DFT results

24R-silicon carbide, fluorine dopant on a carbon site (site 1 of 8), with 12.5% fluorine by r²SCAN (remark: doubtful: a label or description may not fit the structure that was computed) => mean distance between the dopant and its 4 nearest neighbours 2.507 Å
Al₃GaN₂P₂ (space group P3m1), boron dopant on a gallium site, 1 of 4 replaced by r²SCAN (remark: doubtful: a label or description may not fit the structure that was computed) => mean distance between the dopant and its 4 nearest neighbours 1.779 Å
copper(I) tetracyanoborate (space group P4̄3m), platinum dopant on a copper site, 1 of 4 replaced by PBEsol => mean distance between the dopant and its 4 nearest neighbours 2.033 Å, per-atom volume change ΔV/V0 0.728 %
ordered In₀.₈₇₅Ga₀.₁₂₅P (space group Fmm2), tin dopant on an indium site (site 1 of 3), 1 of 14 replaced by r²SCAN (remark: doubtful: the k-mesh, or the interpolation on it, may be too coarse) => mean distance between the dopant and its 4 nearest neighbours 2.581 Å